DFT results

| Crystal | Space group | Functional | Result |
|---|---|---|---|
| Mo4WNb5 | #123 | DFT-r2SCAN | total DOS at the Fermi energy calculated with SOC 0.57 per eV per atom |
| La10US16 | P-4 | DFT-r2SCAN | total DOS at the Fermi energy calculated with SOC 0.33 per eV per atom |
| HfFe6P4 | P-6m2 | DFT-r2SCAN | total DOS at the Fermi energy calculated with SOC 0.19 per eV per atom; SOC-corrected cohesive energy 4.80 eV/atom |
| Bi2Pd7 | #136 | DFT-r2SCAN | total DOS at the Fermi energy calculated with SOC 0.52 per eV per atom |
| TiCuAuZn | F-43m | DFT-r2SCAN | total DOS at the Fermi energy calculated with SOC 0.45 per eV per atom |
| Sr2IrAl2 | R-3m | DFT-r2SCAN | total DOS at the Fermi energy calculated with SOC 0.63 per eV per atom |
| ScPt2Si2 | P4/nmm | DFT-r2SCAN | total DOS at the Fermi energy calculated with SOC 0.50 per eV per atom; SOC-corrected cohesive energy 5.73 eV/atom |
| Sc4Pt9Al24 | P-1 | DFT-r2SCAN | total DOS at the Fermi energy calculated with SOC 0.20 per eV per atom; SOC-corrected cohesive energy 4.96 eV/atom |
| BiSn4Sb5 | #139 | r2SCAN+rVV10 | total DOS at the Fermi energy calculated with SOC 0.45 per eV per atom |
| nickel antimony sulfide (NiSbS) | #31 | DFT-r2SCAN | total DOS at the Fermi energy calculated with SOC 0.46 per eV per atom |
| Sn2Ni4Ca3 | #12 | DFT-r2SCAN | total DOS at the Fermi energy calculated with SOC 0.57 per eV per atom |
| AlRuFeHf | #216 | DFT-r2SCAN | total DOS at the Fermi energy calculated with SOC 0.17 per eV per atom; SOC-corrected cohesive energy 5.57 eV/atom |
| MoSn2 | P6222 | DFT-r2SCAN | total DOS at the Fermi energy calculated with SOC 0.40 per eV per atom |
| ZnAuBa | #194 | DFT-r2SCAN | total DOS at the Fermi energy calculated with SOC 0.72 per eV per atom |
| PdIrMg2 | #225 | DFT-r2SCAN | total DOS at the Fermi energy calculated with SOC 0.36 per eV per atom |
| Pd6Ca2BSb | #166 | DFT-r2SCAN | total DOS at the Fermi energy calculated with SOC 0.43 per eV per atom |
| InAu5Ca6 | #65 | DFT-r2SCAN | total DOS at the Fermi energy calculated with SOC 0.50 per eV per atom |
| AuBaGe | #198 | DFT-r2SCAN | total DOS at the Fermi energy calculated with SOC 0.30 per eV per atom |
| Sn2Pd9Ba3 | #71 | DFT-r2SCAN | total DOS at the Fermi energy calculated with SOC 0.35 per eV per atom |
| Ga2Pt3NiY2 | #156 | DFT-r2SCAN | total DOS at the Fermi energy calculated with SOC 0.48 per eV per atom |
| ZnAu3Sc4 | #166 | DFT-r2SCAN | total DOS at the Fermi energy calculated with SOC 0.63 per eV per atom |
| Ga2Ta | #141 | DFT-r2SCAN | total DOS at the Fermi energy calculated with SOC 0.26 per eV per atom |
| PdIrZrSc | #216 | DFT-r2SCAN | total DOS at the Fermi energy calculated with SOC 0.60 per eV per atom |
| YRuPtGe2 | I-4m2 | DFT-r2SCAN | total DOS at the Fermi energy calculated with SOC 0.39 per eV per atom |